{"compound": "TiPb2S6", "space_group": "P-3m1, no. 164", "method": "PBE+D3(BJ)", "lattice constant a [Å]": 3.683, "unit cell dimension c [Å]": 16.92}